| Compound | System | Functional | Remark | C_Q (e²qQ/h) of ⁶⁷Zn [MHz] | Quadrupolar asymmetry |
|---|---|---|---|---|---|
| amorphous In-Ga-Zn oxide (In:Ga:Zn = 1:1:4) | Zn atom (bonded to 4 O; 2.43 Å from the defect) at an O vacancy (charge +2; the missing O was bonded to 1 In and 3 Zn; nearest metals Zn at 2.4 Å, Zn at 2.4 Å, Zn at 2.4 Å, In at 2.6 Å and Zn at 3.1 Å) | DFT-r2SCAN | such values missed their lab check; a learned potential made the glass; includes a lasting rearrangement of the glass | 18.0 | 0.52 |